At the ωB97M-V/SMD//B3LYP-D4 level, the Si(NHSiH₃)₂(NH₂)-NHSiH₃ + NH₄⁺/HF₂⁻ reaction in water (Si–N cleavage, silicon nitride cluster model) (3 additional explicit water molecules, 1 M preassociated etchant, associative pathway) (remark: this method missed its lab check) shows a complexation free energy at 25 °C (reactant complex minus separated reactants) of 3.1 kJ/mol, a Gibbs free energy of the first transition state (Si-F bond formation) relative to the separated reactants at 25 °C of 28.4 kJ/mol, a ΔG(INT1, adduct) at 25 °C relative to separated reactants of -36.1 kJ/mol, a ΔG(separated reactants → TS2) at 25 °C (H transfer) of 1.7 kJ/mol, a relative free energy at 25 °C of the adduct formed as the second intermediate, with the sum of the isolated reactants set to zero of -0.4 kJ/mol and a free energy of the third activated complex (H transfer) relative to the sum of the individual reactant free energies at 25 °C of 11.2 kJ/mol.
According to r²SCAN, interstitial O near the interfaces of HfO₂ over SiO₂ on Si(110) (1.1 Å into the amorphous HfO2 from interface 3, the second interface of SiO2 with HfO2, bonded to 3 Hf + 1 O at charge 0, bonded to 2 Hf at charge -2) (remark: one site in one model; shallow levels aren't counted; its depth differs with its charge) has a stable charge state throughout the Si band gap of -2 e.
According to r2SCAN on HSE06 geometries, Re on Al's site in wurtzite AlN (space group P63mc) (charge +2, spin 1, about C3v symmetry, nucleus: N with 4 Al at 1.87 to 1.90 Å, 3.72 Å from the atom with the most spin, mean of 6 alike) has a ¹⁴N NQCC of 0.05 MHz and a Voronoi spin population of the atom of 0.004 electrons.
According to RPBE//rev-vdW-DF2, MoO₂I₂(ads) → MoOI₂(ads) + O(ads) on Mo(321) at an O precoverage of 10.8 nm⁻² (lateral cell area: 1.11 nm²) (remark: the barrier may be far too high, as the path may not begin at the reactant's lowest pose; the saddle has no imaginary mode on a rigid slab; the layer rearranges into a higher form than its reference, and a lower one may exist) has an apparent activation energy relative to the gas-phase reactant of -0.40 eV and a TS energy shift, covered minus clean surface, gas-referenced of 4.32 eV.
At the rev-vdW-DF2 on r2SCAN+rVV10 geometries level, one NO molecule in amorphous SiBCN containing 8 atomic percent hydrogen (modeled as Si₂₈B₂₄N₅₄C₈H₁₀) (remark: not checked against measurements; the glass is a bond-switching model; the search can miss sites where the gas takes an electron or reacts; for the intact gas, which may also react with the glass; may be too low, as a cell with no path isn't counted; in some cells counted from a lower form of the glass, or what the saddle joins is unconfirmed, or the barrier is only a lower bound for its path, or the top is approximate, as no saddle converged, or a structure isn't fully relaxed, or another electronic state may be lower) shows an activation energy for diffusion, from the most stable site to the top of the easiest path through the glass (median of 4 cells) of 1.26 eV.
According to DD-PBE0 on HSE06 geometries, the (Mg_{Ti}–Va_{O}) defect complex in antiferrodistortive SrTiO₃ (+1 charge state, total spin 1/2, on the oxygen site whose 4 Sr and 2 Ti neighbors are on average 2.49 Å away, approximate point group C1) (remark: this charge is never the stable one; some of the distortion may be the host's own) has a summed spin population Σρ(Mg) of 0.00 electrons, a summed spin population Σρ(O) of 1.07 electrons, a summed spin population Σρ(Sr) of -0.01 electrons and a summed spin population Σρ(Ti) of -0.06 electrons.
At the HSE06 on r2SCAN+rVV10 geometries level, 2H-MoSe2 (P63/mmc) with O on 2.08% of the Se sites (6.7×10²⁰ cm⁻³) (bulk layered crystal, periodic array of neutral dopants, at the undoped r2SCAN+rVV10 lattice, no spin-orbit coupling) (remark: this method missed its lab check) shows a computed bandgap shift upon doping, measured between the host-like band edges of -0.001 eV.
According to HSE06, the (Be_{Si}–Mg_{Si}) defect complex in 4H-SiC (space group P6₃mc) (most favourable atomic arrangement for each defect charge) (remark: the spin is unsure; its two charges lie on unlike sites or axes; not checked against measurements) has a thermodynamic transition level ε(-1/-2) relative to the valence band maximum at a hydrostatic volumetric strain of -1.5% of 1.131 eV, a thermodynamic transition level ε(-1/-2) relative to the valence band maximum at a hydrostatic volumetric strain of +1.5% of 1.127 eV, a thermodynamic transition level ε(-1/-2) relative to the valence band maximum under -2% biaxial strain in the (001) plane of 1.079 eV, a thermodynamic transition level (-1/-2) relative to the valence band maximum, uniaxial stress along [100] giving -1% strain, energetically preferred orientation of 1.025 eV and a thermodynamic transition level (-1/-2) relative to the valence band maximum, uniaxial stress along [100] giving +1% strain, energetically preferred orientation of 1.076 eV.
According to r²SCAN, a Ga atom (bonded to 4 O; 2.78 Å from the defect) at an O vacancy holding one H (charge -1; as H on metal; the missing O was bonded to 2 In and 1 Zn; nearest metals In at 1.8 Å, In at 1.9 Å, Zn at 2.2 Å, Ga at 2.8 Å and Ga at 3.0 Å) in glassy InGaZnO₄ (remark: not checked against measurements; a learned potential made the glass; the structure isn't a minimum in HSE06; it may ionize in a larger cell; metals trap two of the electrons, and in HSE06 such forms are almost never as stable as charge +1; without the cell's charged background, about 0.2 eV higher per unit of positive charge; with the core hole its sign may differ) has an initial-state Ga 1s core-level binding energy shift relative to the Ga average in the defect-free film of 0.00 eV and a defect-induced initial-state shift in the Ga 1s binding energy of the same atom of 0.08 eV.
According to LAK on r2SCAN geometries, an O atom (bonded to 1 In and 2 Ga; 3.64 Å from the defect) at interstitial H (charge +1; as a hydroxyl; nearest metals Ga at 2.5 Å, Ga at 2.5 Å, Ga at 2.8 Å, Ga at 2.8 Å and In at 3.0 Å) in amorphous InGaZnO_x (In/Ga/Zn molar ratio 1/4/1) (remark: such values missed their lab check; a learned potential made the glass) has a ¹⁷O quadrupole coupling C_Q (eQV_zz/h) of 4.39 MHz.
According to TASK on r2SCAN+rVV10 geometries, a polar Pca2_1 Hf₀.₅Zr₀.₅O₂(001) slab between the (110) faces of two tungsten electrodes shorted together (8 cation layers thick, ordered cation sublattice, bcc W matched to the film's in-plane cell, single-domain model with abrupt interfaces, polarization taken relative to cubic fluorite, Ta-substituted first electrode plane at the top interface) (remark: not checked against measurements; such voltages were far off in lab checks, mostly with the wrong sign) has a built-in bias Vbi (TE minus BE electron barrier, D = 0) of -0.41 V.
At the level of a mean-field microkinetic model on optB88-vdW//rev-vdW-DF2 (worse than guessing on published processes), thermal ALD of TiN on N/Ti-terminated TiN(100) from Ti(N(CH3)2)3Cp, then (CH3)2NNH2 (doses: 10 Pa for 2 s then 100 Pa for 10 s, with 5 s purges) (remark: this model missed its lab check; the model lacks some of a nitride's states, so a lack of growth may be false; growth from the precursor alone may be false; the model has no sink for the precursor's carbon, so any that stays limits growth; no sign that the precursor is stable) shows an upper bound of the ALD temperature window, 50–400 °C scan of 375 °C.
According to LAK on r2SCAN geometries, a Ga atom (bonded to 4 O at 1.81 to 1.85 Å) in amorphous oxide of Ga and Zn in the atomic ratio 2:1 (quenched, defect-free, sample ID 3) (remark: such values missed their lab check; a learned potential made the glass; the sign means little, as η is near 1) has a nuclear quadrupole coupling constant C_Q of ⁷¹Ga of 5.7 MHz.
At the rev-vdW-DF2 level, the reaction SiH3Cl* → SiH3* + Cl* on Si-terminated Mo3Si(110) precovered with 5.9 I per nm² (1.35 nm² cell) shows a breaking Si-Cl bond distance at the TS of 2.95 angstrom, a magnitude of the TS imaginary frequency with the slab atoms held fixed of 116 1/cm, a net Bader charge of the adsorbate at the transition state of -0.60 e and a ΔZPE‡ (forward) of -0.03 eV.
According to RPBE//rev-vdW-DF2, the elementary step AlI₂* + NiCl₂* → AlClI₂* + NiCl* on Al-terminated NiAl(100) (remark: this method puts whole depositions too far uphill; an adsorbate has partly split) has an energy of reaction with all species adsorbed separately of -0.25 eV.
At the rev-vdW-DF2 level, SiHOC(CF₃)(CHC(CF₃)(O))/Rh(100) (remark: some starts fell apart, so it may be short-lived) shows a closest O(ads)–Rh(surf) contact of 2.11 angstrom, a closest C(ads)–Rh(surf) contact of 2.10 angstrom, a closest Si(ads)–Rh(surf) contact of 2.41 angstrom, a longest O-C bond length in the adsorbate of 1.41 angstrom, a longest C-C bond length in the adsorbate of 1.54 angstrom and an intra-adsorbate O–Si bond length of 1.70 angstrom.
At the r²SCAN level, a Ga DB backed by three N atoms near the interface of SiO₂ with the polar faces of Al₀.₂₅Ga₀.₇₅N (0.6 Å into the Al0.25Ga0.75N from interface 1, the metal face, (0001), of Al0.25Ga0.75N against SiO2, total charge 0, reaction: among the atoms of Ga-H + HF, a step that breaks Ga-H and F-H and forms Al-F and H-H) (remark: one path at one site in one model; a more direct path may be much lower; an end point may not be fully relaxed; not checked against measurements) shows an E(TS) w.r.t. isolated passivated site (q = 0) + gas-phase HF of -0.60 eV.
According to r2SCAN with HSE06 band edges, the point defect Re_{Zn} in sphalerite (ZnS) (at chemical potentials of 0 eV (Re) and 0 eV (Zn) with respect to the elemental reference phases) (remark: not checked against measurements) has an energy of formation for net charge +2 with the electron chemical potential at the VBM of 1.69 eV, an energy of formation for net charge +1 with the electron chemical potential at the VBM of 2.48 eV, an energy of formation for net charge 0 with the electron chemical potential at the VBM of 4.80 eV, an energy of formation for net charge -1 with the electron chemical potential at the VBM of 8.04 eV and a formation energy with the Fermi level at midgap of 4.17 eV.
At the optB86b-vdW on r2SCAN geometries level, Si on Sc's site in ScAl (space group Pm-3m) (remark: not checked against measurements; may not be converged with the cell's size) shows a heat of solution of silicon (references: bulk Si and bulk Sc) of 1.40 eV.
According to PBEsol, diffusion of the Ta_{Au}-Va_{Au} complex in Au (path: the lowest for long-range travel) (remark: this method missed its lab check) has a migration volume (positive if pressure raises the barrier) of 3.1 Å³, a minimum ∂Em/∂ε_biax over orientations, (111) plane, tensile strain positive of -42 meV/%, a dE_m/dε for in-plane biaxial strain, (111) plane (ε > 0 in tension, max. over orientations) of 0 meV/%, a lowest (signed) strain coefficient of the migration energy among orientations, under uniaxial tension along [100] of -78 meV/% and an upper limit over orientations of the slope of hopping barrier versus tensile strain, uniaxial loading along [100] of 35 meV/%.
At the HSE06 level, the H_i defect in amorphous In-Ga-Sn-Zn oxide (In:Ga:Sn:Zn = 2:1:1:2) (145-atom cell, configuration 3, Fermi energy at the conduction band edge, ½H₂ reference) (remark: a learned potential made the glass; not checked against measurements) shows a lowest defect formation energy over all sites, charge state +1 of -0.97 eV and a ΔEf(q = -1) at the lowest-energy site, with q = -1 limited to the hydride of 0.53 eV.
According to PW6B95-D3(BJ)//ωB97X-D3(BJ), the gas-phase oxygen transfer WCp2 + N2O → WOCp2 + N2 (remark: the same calculation in ωB97M-V missed its lab check on activation energies; strong spin-orbit coupling is left out; a far lower saddle may exist) has an enthalpy of activation at 298 K (triplet pathway, from separated reactants) of 47.3 kJ/mol.
According to r2SCAN+rVV10, t-phase ZrO₂ (space group P42/nmc) with 6.25 cation% Sn (lattice-matched to the polar phase's (111) plane under 0% biaxial strain, own minimum-energy orientation, cation disorder from a single Zr₃₀Sn₂O₆₄ SQS) has a calculated density of 6.149 g cm⁻³ and an effective polar phonon frequency ω_eff of 198 1/cm.
According to harmonic transition-state theory on r2SCAN+rVV10//rev-vdW-DF2, the reaction CH3OH* → CH3O* + H* on Ru(0001) precovered with 1.3 (Cp) per nm² (1.59 nm² cell) (remark: the same calculation in rev-vdW-DF2 missed its lab check on clean surfaces' barriers) has a 200 °C forward rate constant, log10(k/s⁻¹) of 7.9, a 300 °C forward rate constant, log10(k/s⁻¹) of 8.8, a 400 °C forward rate constant, log10(k/s⁻¹) of 9.4 and a log10 of the reverse rate constant in s⁻¹ at 300 °C, per site at unit coverages of 2.0.